First-principles data

InAlSb (43.75% In)/InAs interface, strained to GaSb (001)
functional: HSE06 with spin–orbit coupling
electron barrier from In0.4375Al0.5625Sb into InAs: -1.383 eV
hole barrier from In0.4375Al0.5625Sb into InAs: 0.508 eV
theoretical energy gap of In0.4375Al0.5625Sb: 1.138 eV
theoretical energy gap of InAs: 0.263 eV

CdS(10-10)/La3In interface
functional: r²SCAN
specific interfacial energy: -2.59 J/m2